Relaxed structures from a DFT study of Au on Mg's site in MgZn3Se4 (P-43m)

They can include metastable forms and reference structures, such as a clean host or a free molecule. Learned potentials proposed many of the starting structures, and made any amorphous part.

A periodic cell (AuMg5Se24Zn18, charge +1), relaxed in r2SCAN with forces of up to 0.14 eV/Å left:
48
Lattice="-5.7376 -5.7376 5.7376 -5.7376 5.7376 5.7376 -5.7376 0 -11.4751" pbc="T T T"
Se -7.275 1.515 -7.175
Zn -8.611 -2.953 -5.761
Mg -5.803 -0.007 -5.741
Zn -8.62 2.977 -5.699
Se -12.885 -1.54 -4.32
Se -7.256 -1.518 -4.285
Se -10.021 1.535 -4.287
Se -9.934 -4.412 -4.202
Zn -2.974 -0.059 -2.98
Zn -14.21 0.041 -2.994
Zn -11.477 -2.955 -2.876
Zn -8.624 0.001 -2.899
Zn -5.731 2.854 -2.857
Zn -11.434 2.974 -2.885
Se -10.004 -1.509 -1.513
Se -4.317 -1.446 -1.486
Se -7.22 1.45 -1.482
Se -12.894 1.504 -1.531
Se -7.159 -4.262 -1.43
Se -9.997 4.291 -1.429
Zn -8.607 -2.876 -0.003
Mg -11.441 0.005 -0.034
Mg -5.772 0 0.032
Zn -8.603 2.843 -0.005
Se -10.052 -4.265 1.426
Se -7.212 4.291 1.424
Se -7.209 -1.513 1.511
Se -12.895 -1.444 1.483
Se -1.551 -1.304 1.547
Se -9.988 1.452 1.477
Se -4.317 1.505 1.519
Zn -5.729 -2.953 2.87
Zn -8.587 0.001 2.894
Zn -11.478 2.854 2.851
Zn -5.775 2.968 2.876
Zn -14.236 -0.055 2.975
Zn -2.997 0.05 2.982
Se -7.277 -4.412 4.196
Se -9.959 -1.513 4.28
Se -4.321 -1.536 4.311
Se -7.19 1.535 4.282
Zn -8.6 -2.951 5.748
Mg -11.409 -0.003 5.736
Mg -5.736 0.031 5.734
Zn -8.586 2.979 5.694
Au -5.733 5.719 5.731
Se -9.933 1.516 7.172
Se -9.917 -1.313 9.917

A periodic cell (AuMg5Se24Zn18, charge +1, atomic moments summing to 1.4 μB), relaxed in r2SCAN with forces of up to 0.22 eV/Å left:
48
Lattice="-5.7376 -5.7376 5.7376 -5.7376 5.7376 5.7376 -5.7376 0 -11.4751" pbc="T T T"
Se -7.216 1.489 -7.181
Zn -8.605 -2.876 -5.779
Mg -5.748 -0.002 -5.717
Zn -8.59 2.907 -5.706
Se -10.028 -4.297 -4.298
Se -7.234 -1.495 -4.277
Se -10.003 1.505 -4.274
Zn -11.509 -2.883 -2.876
Zn -8.611 -0.005 -2.879
Zn -2.886 -0.035 -2.876
Zn -11.443 2.91 -2.874
Zn -5.734 2.857 -2.856
Se -15.632 -1.428 -1.568
Se -7.22 -4.269 -1.49
Se -10.004 -1.5 -1.496
Se -4.3 -1.457 -1.477
Se -12.919 1.496 -1.496
Se -7.214 1.459 -1.472
Se -10.002 4.287 -1.458
Zn -8.606 -2.876 -0.002
Mg -11.454 0.003 -0.026
Mg -5.76 -0.002 0.022
Zn -8.604 2.859 -0.004
Se -9.994 -4.269 1.485
Se -12.911 -1.456 1.471
Se -7.207 -1.504 1.498
Se -9.995 1.461 1.466
Se -4.296 1.493 1.488
Se -7.209 4.29 1.453
Se -1.565 -1.412 1.551
Zn -5.698 -2.888 2.873
Zn -14.325 -0.039 2.87
Zn -8.6 -0.004 2.873
Zn -2.942 0.06 2.942
Zn -11.477 2.856 2.851
Zn -5.77 2.909 2.863
Se -7.192 -4.295 4.3
Se -9.982 -1.489 4.272
Se -4.295 -1.468 4.291
Se -7.207 1.505 4.268
Mg -11.464 0.003 5.713
Mg -5.736 0.038 5.734
Zn -8.613 2.913 5.701
Au -5.725 5.531 5.72
Zn -8.612 -2.873 5.773
Se -7.174 -1.47 7.175
Se -9.989 1.491 7.177
Zn -8.523 0.058 8.52

A periodic cell (AuMg5Se24Zn18, charge +3, atomic moments summing to 1.4 μB), relaxed in r2SCAN with forces of up to 0.14 eV/Å left:
48
Lattice="-5.7376 -5.7376 5.7376 -5.7376 5.7376 5.7376 -5.7376 0 -11.4751" pbc="T T T"
Se -7.252 1.498 -7.174
Zn -8.576 -2.892 -5.791
Mg -5.779 -0.005 -5.71
Zn -8.592 2.919 -5.668
Se -12.929 -1.507 -4.279
Se -7.253 -1.516 -4.27
Se -10.004 1.497 -4.285
Se -9.972 -4.348 -4.233
Zn -2.955 -0.081 -2.954
Zn -14.251 0.076 -2.954
Zn -8.604 -0.005 -2.874
Zn -11.386 2.914 -2.875
Zn -5.737 2.852 -2.855
Zn -11.517 -2.896 -2.842
Se -7.192 -4.26 -1.471
Se -9.991 -1.514 -1.51
Se -15.707 -1.369 -1.501
Se -4.313 -1.449 -1.474
Se -12.9 1.504 -1.519
Se -7.219 1.463 -1.479
Se -10.008 4.299 -1.443
Zn -8.606 -2.884 -0.004
Mg -11.427 0.005 -0.034
Mg -5.783 0 0.031
Zn -8.603 2.852 -0.011
Se -7.201 4.295 1.436
Se -10.016 -4.263 1.464
Se -7.218 -1.52 1.509
Se -12.897 -1.444 1.468
Se -1.51 -1.372 1.498
Se -9.982 1.468 1.471
Se -4.311 1.502 1.509
Zn -5.693 -2.899 2.838
Zn -11.471 2.85 2.845
Zn -14.252 -0.077 2.947
Zn -8.606 -0.005 2.867
Zn -2.958 0.076 2.946
Zn -5.819 2.91 2.863
Se -7.245 -4.348 4.231
Se -9.96 -1.512 4.262
Se -4.282 -1.51 4.275
Se -7.204 1.496 4.278
Au -5.74 -5.717 5.738
Mg -11.431 -0.005 5.703
Mg -5.736 0.009 5.736
Zn -8.613 2.915 5.66
Zn -8.634 -2.888 5.781
Se -9.959 1.499 7.172

A periodic cell (AuMg5Se24Zn18, charge -1), relaxed in r2SCAN with forces of up to 0.14 eV/Å left:
48
Lattice="-5.7376 -5.7376 5.7376 -5.7376 5.7376 5.7376 -5.7376 0 -11.4751" pbc="T T T"
Se -7.205 1.451 -7.226
Mg -5.745 -0.008 -5.761
Zn -8.618 2.86 -5.774
Zn -8.634 -2.893 -5.727
Se -7.205 -1.467 -4.274
Se -10.013 1.464 -4.277
Se -9.99 -4.248 -4.244
Zn -11.47 -2.884 -2.893
Zn -5.749 -2.872 -2.866
Zn -8.618 -0.007 -2.882
Zn -2.869 0.003 -2.865
Zn -11.511 2.863 -2.889
Zn -5.745 2.865 -2.887
Se -7.214 -4.272 -1.464
Se -10.016 -1.459 -1.465
Se -4.275 -1.481 -1.476
Se -12.962 1.454 -1.469
Se -7.212 1.465 -1.479
Se -10.013 4.253 -1.479
Zn -8.617 -2.869 -0.006
Mg -11.499 -0.002 0
Mg -5.736 -0.004 -0.015
Zn -8.616 2.862 -0.008
Se -10.022 -4.276 1.45
Se -4.27 1.452 1.448
Se -12.96 -1.479 1.463
Se -7.216 -1.46 1.451
Se -10.02 1.464 1.466
Se -7.222 4.253 1.463
Zn -14.371 0.008 2.849
Zn -2.861 -0.039 2.842
Zn -5.763 -2.888 2.877
Zn -8.614 -0.009 2.867
Zn -5.723 2.86 2.862
Se -7.253 -4.244 4.226
Se -4.247 4.218 4.229
Se -10.035 -1.461 4.26
Se -4.284 -1.477 4.268
Se -7.218 1.465 4.257
Zn -8.603 -2.884 5.711
Mg -11.494 -0.004 5.747
Mg -5.747 -0.004 5.728
Au -5.739 5.722 5.705
Zn -8.609 2.86 5.758
Se -7.21 -1.475 7.189
Se -10.025 1.454 7.209
Se -7.239 4.228 7.219
Zn -8.632 -0.036 8.613

A periodic cell (AuMg5Se24Zn18, atomic moments summing to 0.7 μB), relaxed in r2SCAN with forces of up to 0.16 eV/Å left:
48
Lattice="-5.7376 -5.7376 5.7376 -5.7376 5.7376 5.7376 -5.7376 0 -11.4751" pbc="T T T"
Se -10.033 -1.499 -7.177
Se -7.224 1.5 -7.196
Zn -8.622 -2.921 -5.733
Mg -11.466 0.03 -5.741
Mg -5.768 0.003 -5.746
Zn -8.599 2.936 -5.732
Au -11.464 5.699 -5.746
Se -12.896 -1.501 -4.307
Se -7.223 -1.487 -4.279
Se -10.006 1.52 -4.278
Se -9.95 -4.331 -4.212
Zn -11.453 -2.908 -2.884
Zn -14.261 0.017 -2.938
Zn -8.61 0.008 -2.893
Zn -2.914 -0.013 -2.93
Zn -11.466 2.934 -2.879
Se -9.996 -1.471 -1.488
Se -15.661 -1.405 -1.542
Se -4.289 -1.448 -1.485
Se -12.916 1.491 -1.493
Se -7.208 1.467 -1.479
Se -7.171 -4.258 -1.441
Se -9.998 4.282 -1.446
Zn -8.599 -2.862 -0.004
Mg -11.455 0.012 -0.015
Mg -5.746 0.009 0.014
Zn -8.601 2.862 -0.002
Se -10.029 -4.257 1.436
Se -7.206 4.286 1.442
Se -7.201 -1.479 1.487
Se -12.913 -1.445 1.481
Se -1.532 -1.391 1.534
Se -9.988 1.466 1.477
Se -4.285 1.494 1.485
Zn -11.463 -2.87 2.87
Zn -5.739 -2.916 2.883
Zn -14.289 -0.016 2.928
Zn -8.581 0.007 2.889
Zn -2.932 0.032 2.933
Zn -11.473 2.863 2.862
Zn -5.736 2.936 2.871
Se -7.255 -4.329 4.213
Se -9.979 -1.48 4.274
Se -7.192 1.523 4.277
Zn -8.581 -2.913 5.727
Mg -11.431 0.007 5.745
Zn -8.596 2.942 5.727
Se -9.965 1.498 7.195

A periodic cell (AuMg5Se24Zn18, charge +2, atomic moments summing to 2.1 μB), relaxed in r2SCAN with forces of up to 0.14 eV/Å left:
48
Lattice="-5.7376 -5.7376 5.7376 -5.7376 5.7376 5.7376 -5.7376 0 -11.4751" pbc="T T T"
Se -7.212 1.486 -7.194
Zn -8.567 -2.838 -5.788
Mg -5.744 -0.001 -5.712
Zn -8.589 2.855 -5.676
Se -9.985 -4.259 -4.262
Se -7.223 -1.486 -4.261
Se -10.006 1.463 -4.268
Zn -2.913 -0.063 -2.899
Zn -8.596 -0.007 -2.859
Zn -11.403 2.877 -2.861
Zn -5.738 2.854 -2.859
Zn -11.512 -2.845 -2.845
Se -7.215 -4.268 -1.491
Se -15.727 -1.461 -1.475
Se -9.992 -1.493 -1.485
Se -4.297 -1.464 -1.464
Se -12.927 1.492 -1.497
Se -7.21 1.467 -1.47
Se -10.003 4.288 -1.457
Zn -8.604 -2.884 -0.005
Mg -11.451 0.003 -0.021
Mg -5.761 0.004 0.017
Zn -8.604 2.854 -0.005
Se -9.995 -4.265 1.483
Se -12.915 -1.466 1.456
Se -7.218 -1.493 1.479
Se -1.49 -1.466 1.475
Se -9.997 1.467 1.464
Se -4.284 1.494 1.489
Se -7.206 4.287 1.451
Zn -5.697 -2.841 2.838
Zn -14.296 -0.065 2.888
Zn -8.614 -0.008 2.853
Zn -2.894 0.058 2.895
Zn -11.472 2.852 2.852
Zn -5.806 2.875 2.854
Se -7.221 -4.262 4.252
Se -9.987 -1.486 4.256
Se -4.257 -1.468 4.255
Se -7.204 1.463 4.262
Au -5.738 -5.724 5.739
Mg -11.465 -0.001 5.708
Mg -5.736 0.001 5.735
Zn -8.62 2.859 5.667
Zn -8.638 -2.843 5.777
Se -7.215 -1.469 7.215
Se -9.997 1.487 7.19
Zn -8.578 0.056 8.573

A periodic cell (AuMg5Se24Zn18, atomic moments summing to 0.7 μB), relaxed in r2SCAN with forces of up to 0.20 eV/Å left:
48
Lattice="-5.7376 -5.7376 5.7376 -5.7376 5.7376 5.7376 -5.7376 0 -11.4751" pbc="T T T"
Se -7.206 1.501 -7.224
Zn -8.617 -2.93 -5.766
Mg -5.744 0.002 -5.777
Zn -8.58 2.94 -5.76
Se -9.97 -4.342 -4.279
Se -7.216 -1.483 -4.321
Se -9.992 1.529 -4.312
Zn -14.221 0.04 -2.989
Zn -11.437 -2.913 -2.926
Zn -8.586 0.025 -2.929
Zn -2.881 0.008 -2.948
Zn -11.443 2.943 -2.904
Se -7.16 -4.245 -1.483
Se -9.976 -1.469 -1.537
Se -4.269 -1.441 -1.522
Se -12.894 1.497 -1.525
Se -7.184 1.482 -1.513
Se -9.972 4.295 -1.488
Mg -11.432 0.01 -0.057
Zn -8.58 -2.842 -0.035
Mg -5.73 0.007 -0.024
Zn -8.587 2.869 -0.037
Se -10.007 -4.247 1.406
Se -12.897 -1.437 1.444
Se -9.98 1.476 1.438
Se -4.271 1.492 1.447
Se -7.192 4.289 1.413
Se -7.18 -1.472 1.462
Se -1.552 -1.407 1.527
Zn -11.439 -2.847 2.836
Zn -8.568 0.026 2.849
Zn -11.462 2.884 2.824
Zn -5.729 2.925 2.832
Zn -5.718 -2.915 2.852
Zn -14.283 0.016 2.868
Zn -2.932 0.046 2.917
Se -7.205 -4.337 4.209
Se -9.95 -1.47 4.242
Se -4.282 -1.496 4.269
Se -7.181 1.525 4.25
Zn -8.561 -2.915 5.692
Mg -11.427 0.004 5.701
Mg -5.711 0.036 5.702
Zn -8.6 2.933 5.696
Au -5.719 5.526 5.685
Se -7.141 -1.497 7.129
Se -9.959 1.489 7.158
Se -9.879 -1.417 9.861

A periodic cell (AuMg5Se24Zn18, atomic moments summing to 0.7 μB), relaxed in r2SCAN with forces of up to 0.17 eV/Å left:
48
Lattice="-5.7376 -5.7376 5.7376 -5.7376 5.7376 5.7376 -5.7376 0 -11.4751" pbc="T T T"
Se -7.186 -1.397 -10.012
Se -10.029 -1.542 -7.169
Se -7.265 1.45 -7.185
Zn -8.593 -2.94 -5.731
Mg -11.48 -0.038 -5.717
Mg -5.783 -0.033 -5.748
Zn -8.653 2.889 -5.715
Se -12.928 -1.546 -4.265
Se -7.221 -1.508 -4.255
Se -4.307 1.425 -4.284
Se -10.027 1.455 -4.257
Se -9.881 -4.339 -4.14
Zn -11.482 -2.961 -2.852
Zn -14.321 -0.056 -2.864
Zn -2.966 -0.126 -2.929
Zn -8.636 -0.04 -2.865
Zn -11.52 2.887 -2.902
Zn -5.745 2.805 -2.847
Se -10.023 -1.517 -1.461
Se -12.929 1.433 -1.477
Se -7.222 1.413 -1.456
Se -7.193 -4.317 -1.406
Se -4.299 -1.522 -1.436
Se -15.768 -1.401 -1.432
Se -10.029 4.207 -1.433
Zn -8.619 -2.898 0.024
Mg -11.477 -0.033 0.01
Mg -5.744 -0.021 0.035
Zn -8.623 2.796 0.018
Se -12.929 -1.518 1.487
Se -7.218 -1.501 1.492
Se -10.02 1.422 1.506
Se -4.3 1.453 1.528
Se -7.219 4.209 1.472
Zn -5.73 -2.931 2.865
Zn -2.89 -0.07 2.888
Zn -8.612 -0.036 2.909
Zn -11.503 2.822 2.898
Zn -5.754 2.887 2.939
Zn -14.275 -0.133 2.977
Se -7.34 -4.316 4.149
Se -10.018 -1.52 4.293
Se -7.212 1.45 4.305
Au -5.707 -5.324 5.685
Zn -8.631 -2.931 5.771
Mg -11.454 -0.038 5.79
Zn -8.557 2.892 5.786
Se -9.97 1.445 7.219

A periodic cell (AuMg11Se48Zn36, charge -1), relaxed in r2SCAN:
96
Lattice="5.7376 11.4751 5.7376 5.7376 5.7376 -11.4751 -5.7376 11.4751 -5.7376" pbc="T T T"
Se 1.493 18.701 -15.717
Zn 2.852 17.234 -14.357
Se 1.469 15.741 -12.947
Zn 2.859 14.345 -11.482
Mg 0 17.21 -11.488
Zn 2.866 20.087 -11.482
Se 4.267 9.999 -10.006
Se 1.466 12.942 -10.005
Se -1.467 15.743 -10.009
Se 4.272 15.738 -10.01
Se 1.469 18.681 -10.011
Se 4.261 21.488 -10.009
Zn 5.764 8.587 -8.625
Zn 2.871 11.462 -8.614
Zn -0.011 14.335 -8.6
Zn 5.743 14.345 -8.599
Zn 2.87 17.204 -8.616
Zn -0.003 20.073 -8.606
Zn 5.734 20.085 -8.616
Zn 2.859 22.949 -8.605
Zn 5.707 25.834 -8.622
Se 4.271 7.206 -7.21
Se 1.464 10.006 -7.203
Se 7.206 10.018 -7.197
Se -1.474 12.944 -7.203
Se 4.268 12.938 -7.207
Se 1.471 15.74 -7.211
Se 7.211 15.739 -7.207
Se 4.275 18.67 -7.217
Se 1.464 21.47 -7.204
Se 7.195 21.489 -7.217
Se 4.258 24.408 -7.196
Zn 8.62 20.064 -5.767
Zn 2.874 8.598 -5.747
Mg -0.015 11.473 -5.736
Mg 5.734 11.472 -5.731
Zn -2.89 14.325 -5.71
Zn 2.868 14.336 -5.739
Zn 8.624 14.359 -5.709
Mg 0.006 17.209 -5.741
Mg 5.752 17.207 -5.737
Zn 2.878 20.07 -5.741
Mg 5.736 22.946 -5.741
Se 1.469 7.205 -4.27
Se -1.473 10.004 -4.266
Se 4.264 10.002 -4.266
Se 1.464 12.943 -4.267
Se 7.191 12.934 -4.263
Se 4.272 15.733 -4.273
Se 9.988 15.722 -4.251
Se -1.461 15.756 -4.269
Se 1.475 18.671 -4.285
Se 7.219 18.673 -4.271
Se 4.283 21.468 -4.281
Zn 2.861 5.725 -2.864
Zn -0.008 8.607 -2.876
Zn 2.859 11.467 -2.866
Zn -0.008 14.349 -2.87
Zn 5.735 14.332 -2.859
Zn -2.859 17.213 -2.857
Zn 2.87 17.21 -2.878
Zn 8.626 17.177 -2.882
Zn 0.028 20.094 -2.852
Zn 5.746 20.066 -2.881
Zn 2.859 22.917 -2.854
Se 1.468 4.262 -1.47
Se -1.468 7.2 -1.466
Se 4.268 7.201 -1.467
Se 1.465 10 -1.465
Se -1.46 12.949 -1.459
Se 4.259 12.933 -1.463
Se 7.197 15.731 -1.456
Se 1.466 15.75 -1.476
Se -1.466 18.688 -1.466
Se 4.28 18.668 -1.479
Se 1.498 21.451 -1.495
Mg 0.001 5.723 0.003
Zn 2.875 8.609 0.007
Mg 0 11.478 0.001
Mg 5.738 11.47 0.015
Zn 2.858 14.348 -0.003
Zn 8.593 14.328 0.009
Mg 0 17.224 0
Mg 5.736 17.207 -0.002
Zn 2.857 20.091 -0.026
Au 0.009 22.955 -0.018
Se 1.468 7.202 1.469
Se 4.268 10.002 1.475
Se 1.459 12.947 1.459
Se 7.203 12.936 1.482
Se 4.258 15.752 1.458
Se 1.464 18.69 1.466
Zn 2.886 11.497 2.887
Zn 5.706 14.327 2.883
Zn 2.857 17.213 2.858
Se 4.241 12.967 4.243

A periodic cell (AuMg11Se48Zn36, atomic moments summing to 0.7 μB), relaxed in r2SCAN:
96
Lattice="5.7376 11.4751 5.7376 5.7376 5.7376 -11.4751 -5.7376 11.4751 -5.7376" pbc="T T T"
Se 1.506 18.625 -15.694
Zn -0.002 14.417 -14.344
Zn 2.913 17.206 -14.293
Se 4.269 12.946 -12.941
Se 1.48 15.76 -12.918
Se 4.291 18.709 -12.919
Se 4.279 24.481 -12.931
Mg 0.013 11.496 -11.505
Mg 5.735 11.464 -11.474
Zn 2.868 14.338 -11.465
Mg 0 17.229 -11.462
Mg 5.736 17.207 -11.474
Zn 2.88 20.109 -11.464
Se 4.276 9.978 -10.014
Se 1.475 12.937 -10.001
Se 7.201 12.948 -10.009
Se -1.463 15.745 -10.002
Se 4.261 15.749 -10.003
Se 1.473 18.705 -10.006
Se 4.27 21.523 -10.005
Se 7.199 24.483 -10.011
Zn 2.823 5.795 -8.555
Zn -0.009 8.637 -8.611
Zn 5.746 8.576 -8.614
Zn -2.82 11.528 -8.649
Zn 2.878 11.453 -8.613
Zn 8.619 11.511 -8.587
Zn 5.727 14.342 -8.608
Zn 0.02 14.357 -8.603
Zn 2.868 17.23 -8.609
Zn 5.728 20.1 -8.618
Zn 2.866 22.982 -8.604
Zn 8.588 22.979 -8.621
Se 4.264 7.229 -7.18
Se 1.47 10.011 -7.197
Se 7.215 10.011 -7.217
Se 4.265 12.94 -7.209
Se -1.451 12.965 -7.202
Se 1.474 15.765 -7.202
Se 7.187 15.76 -7.217
Se 9.963 18.641 -7.241
Se 4.265 18.704 -7.213
Se 1.461 21.503 -7.217
Se 7.214 21.487 -7.221
Se 4.268 24.46 -7.216
Zn 8.611 20.056 -5.755
Zn 2.859 2.897 -5.742
Mg -0.028 5.757 -5.721
Zn 2.866 8.624 -5.71
Zn -2.868 8.678 -5.738
Mg 0.009 11.492 -5.732
Mg 5.75 11.488 -5.74
Zn -2.888 14.311 -5.719
Zn 2.868 14.35 -5.743
Zn 8.615 14.42 -5.729
Mg -0.006 17.221 -5.723
Mg 5.729 17.233 -5.741
Zn 2.861 20.106 -5.749
Se 1.471 7.2 -4.257
Se -1.447 10.023 -4.252
Se 4.273 10.03 -4.26
Se 1.467 12.967 -4.261
Se 7.212 12.984 -4.273
Se -1.486 15.748 -4.255
Se 4.257 15.765 -4.274
Se 1.464 18.716 -4.264
Se 7.189 18.703 -4.266
Se 4.286 21.503 -4.301
Se 9.957 15.831 -4.208
Zn 2.861 5.714 -2.857
Zn 0.009 8.603 -2.865
Zn 5.728 8.61 -2.865
Zn 2.866 11.494 -2.866
Zn 0.01 14.372 -2.855
Zn 5.724 14.369 -2.874
Zn 2.872 17.246 -2.868
Zn 0.01 20.153 -2.86
Se 1.457 4.24 -1.458
Se 4.264 7.2 -1.468
Se 1.472 10.013 -1.473
Se 4.263 12.968 -1.469
Se 1.47 15.786 -1.466
Se 7.174 15.765 -1.451
Se 4.262 18.72 -1.465
Se 1.531 21.557 -1.519
Zn 2.865 8.604 -0.008
Mg 5.732 11.494 -0.006
Zn 2.856 14.363 -0.007
Mg 0.003 17.26 0.004
Au 0.003 22.934 -0.003
Se 1.446 12.964 1.447
Se 4.257 10.021 1.452
Se 7.205 12.964 1.457
Se 4.253 15.748 1.481
Zn 2.833 11.475 2.835
Zn 5.716 14.317 2.88

A periodic cell (AuMg11Se48Zn36, charge +1, atomic moments summing to 1.5 μB), relaxed in r2SCAN:
96
Lattice="5.7376 11.4751 5.7376 5.7376 5.7376 -11.4751 -5.7376 11.4751 -5.7376" pbc="T T T"
Zn 0.039 14.376 -14.351
Se 1.488 15.741 -12.927
Se 4.263 24.422 -12.944
Zn 2.869 14.322 -11.469
Zn -2.859 14.359 -11.474
Mg 0.003 17.203 -11.467
Zn 2.858 20.075 -11.478
Mg 5.731 22.954 -11.471
Se 4.277 9.988 -10.02
Se 1.466 12.934 -9.999
Se -1.465 15.743 -9.989
Se 4.259 15.744 -10.008
Se 1.462 18.684 -10.01
Se 7.171 18.709 -10.034
Se 4.249 21.492 -10.017
Se 7.209 24.419 -10.002
Zn 8.533 17.208 -8.66
Zn 2.878 5.795 -8.614
Zn -0.009 8.621 -8.586
Zn 5.722 8.588 -8.613
Zn -2.865 11.523 -8.585
Zn 2.872 11.462 -8.615
Zn 5.724 14.344 -8.617
Zn 0.027 14.363 -8.597
Zn 2.86 17.218 -8.614
Zn 5.708 20.091 -8.614
Zn 2.859 22.964 -8.62
Se 9.917 18.702 -7.285
Se 4.278 7.208 -7.195
Se 1.484 9.998 -7.201
Se 7.208 9.988 -7.232
Se -1.444 12.946 -7.193
Se 4.268 12.939 -7.218
Se 1.473 15.761 -7.19
Se 7.189 15.756 -7.213
Se 4.247 18.695 -7.202
Se 1.461 21.497 -7.216
Se 7.18 21.495 -7.213
Se 4.265 24.449 -7.233
Mg 5.749 11.48 -5.759
Zn 8.613 14.373 -5.772
Mg 0.018 5.748 -5.743
Zn -2.845 8.612 -5.688
Zn 2.882 8.616 -5.712
Mg 0.022 11.468 -5.727
Zn -2.861 14.326 -5.75
Zn 2.871 14.335 -5.747
Mg -0.002 17.219 -5.711
Mg 5.715 17.222 -5.74
Zn 2.841 20.093 -5.737
Zn 8.569 20.11 -5.741
Mg 5.708 22.97 -5.733
Se 1.491 7.198 -4.254
Se 4.286 10.024 -4.266
Se 1.477 12.948 -4.266
Se 7.218 12.974 -4.289
Se -1.481 15.726 -4.26
Se 4.254 15.752 -4.272
Se 10.045 15.786 -4.294
Se 7.195 18.696 -4.276
Se -1.426 9.993 -4.244
Se -4.21 12.887 -4.219
Se 1.45 18.718 -4.234
Se 4.238 21.489 -4.246
Zn 0.012 2.89 -2.88
Zn -2.866 5.734 -2.867
Zn 5.733 8.603 -2.871
Zn 2.882 11.489 -2.867
Zn 0.013 14.344 -2.866
Zn 5.729 14.353 -2.884
Zn 2.857 17.22 -2.871
Zn 2.885 5.741 -2.841
Zn 0.041 8.595 -2.839
Zn -2.801 11.438 -2.822
Zn -0.02 20.123 -2.821
Se 1.47 4.255 -1.452
Se -1.46 7.199 -1.466
Se 1.495 10.015 -1.458
Se -1.451 12.953 -1.454
Se 4.279 12.959 -1.469
Se 1.462 15.757 -1.47
Se 7.228 15.752 -1.498
Se 4.257 18.694 -1.462
Se 4.28 7.214 -1.45
Se 1.472 21.519 -1.399
Au -0.036 0.196 -0.053
Mg 0.005 5.739 0.005
Zn 2.887 8.621 0.016
Mg -0.003 11.459 -0.002
Mg 5.739 11.485 -0.003
Zn 2.862 14.351 -0.014
Se 1.472 7.217 1.466
Se 4.273 10.029 1.486
Se 7.208 12.956 1.473
Se 4.269 15.748 1.458
Zn 2.859 5.739 2.852

A periodic cell (AuMg11Se48Zn36, charge +2, atomic moments summing to 2.2 μB), relaxed in r2SCAN:
96
Lattice="5.7376 11.4751 5.7376 5.7376 5.7376 -11.4751 -5.7376 11.4751 -5.7376" pbc="T T T"
Au 0.011 17.195 -17.199
Zn 2.88 11.477 -14.331
Zn 0.038 14.354 -14.332
Se 1.47 15.756 -12.94
Se 4.272 24.425 -12.937
Mg 0.002 11.482 -11.476
Zn 2.874 14.344 -11.463
Zn -2.844 14.363 -11.483
Mg 0.006 17.218 -11.454
Zn 2.86 20.073 -11.469
Mg 5.738 22.939 -11.473
Zn 2.854 8.626 -11.415
Se 4.276 10.019 -10.005
Se 1.468 12.946 -10.009
Se -1.466 15.744 -9.996
Se 4.265 15.755 -10.006
Se 1.47 18.687 -10
Se 7.218 18.689 -9.992
Se 4.264 21.478 -10.007
Zn 2.849 5.794 -8.567
Zn -0.008 8.627 -8.579
Zn 5.695 8.621 -8.594
Zn -2.83 11.534 -8.626
Zn 2.862 11.491 -8.599
Zn 5.719 14.345 -8.615
Zn 0.027 14.365 -8.607
Zn 2.863 17.217 -8.606
Zn 8.582 17.176 -8.619
Zn 5.721 20.076 -8.604
Zn 2.862 22.944 -8.614
Se 4.277 7.21 -7.19
Se 1.483 10.005 -7.205
Se 7.212 9.991 -7.224
Se 4.273 12.947 -7.205
Se -1.447 12.951 -7.202
Se 1.475 15.755 -7.195
Se 7.194 15.754 -7.201
Se 4.256 18.691 -7.202
Se 10.018 18.677 -7.189
Se 1.466 21.484 -7.212
Se 7.22 21.46 -7.202
Se 4.271 24.43 -7.23
Zn 8.59 14.345 -5.771
Zn -2.848 14.365 -5.786
Mg 0.001 5.741 -5.732
Zn -2.852 8.614 -5.696
Zn 2.872 8.623 -5.714
Mg 0.024 11.481 -5.736
Mg 5.737 11.473 -5.747
Zn 2.864 14.34 -5.74
Mg -0.005 17.215 -5.735
Mg 5.713 17.222 -5.733
Zn 2.851 20.087 -5.742
Se 1.469 7.208 -4.271
Se -1.457 10.017 -4.268
Se 4.279 10.014 -4.263
Se 1.474 12.949 -4.267
Se -4.267 12.957 -4.275
Se 7.218 12.956 -4.277
Se -1.483 15.731 -4.263
Se 4.259 15.745 -4.269
Se 9.983 15.762 -4.254
Se 7.192 18.686 -4.257
Se 4.257 21.482 -4.262
Se 1.46 18.698 -4.249
Zn 0.057 2.886 -2.877
Zn 2.881 5.755 -2.876
Zn 0.017 8.604 -2.861
Zn 5.736 8.604 -2.87
Zn -2.85 11.443 -2.857
Zn 2.866 11.476 -2.875
Zn 0.006 14.334 -2.877
Zn 5.727 14.346 -2.883
Zn 2.861 17.207 -2.871
Zn -0.039 20.09 -2.879
Se 1.473 4.283 -1.464
Se -1.47 7.218 -1.471
Se 4.272 7.211 -1.461
Se 1.47 10.016 -1.469
Se -1.481 12.95 -1.481
Se 4.268 12.95 -1.479
Se 1.466 15.739 -1.471
Se 7.211 15.741 -1.48
Se 4.246 18.691 -1.464
Se 1.485 21.5 -1.489
Mg 0.003 5.761 0.001
Zn 2.862 8.608 -0.015
Mg -0.002 11.474 -0.001
Mg 5.737 11.484 -0.02
Zn 2.869 14.338 -0.014
Se 1.473 7.224 1.473
Se 4.268 10.021 1.465
Se 7.215 12.949 1.457
Se 4.271 15.721 1.486
Se 1.467 18.686 1.468
Zn 2.857 5.745 2.858
